Li9O4 (P-31m, no. 162), element: O
functional: harmonic phonons in HSE06 (as a correction to r2SCAN's)
wavenumber of the lowest-lying q = 0 optical phonon at the HSE06 level (negative for an unstable mode): 202 cm^-1
highest zone-centre mode wavenumber from HSE06 neglecting LO/TO splitting: 660 cm^-1
phonon ω_min over cell-doubling q (HSE06, < 0 if imaginary): 123 cm^-1
largest imaginary phonon frequency (HSE06, given as negative, 0 if none): 0 cm^-1
HSE06 maximum phonon frequency ω_max: 714 cm^-1
average phonon frequency (HSE06): 425 cm^-1

Ta2Os4ZnSn (P4/mmm, no. 123), element: Sn
functional: harmonic phonons in HSE06 (as a correction to r2SCAN's)
wavenumber of the lowest-lying q = 0 optical phonon at the HSE06 level (negative for an unstable mode): 108 cm^-1
highest zone-centre mode wavenumber from HSE06 neglecting LO/TO splitting: 243 cm^-1
phonon ω_min over cell-doubling q (HSE06, < 0 if imaginary): 78 cm^-1
largest imaginary phonon frequency (HSE06, given as negative, 0 if none): 0 cm^-1
HSE06 maximum phonon frequency ω_max: 258 cm^-1
average phonon frequency (HSE06): 159 cm^-1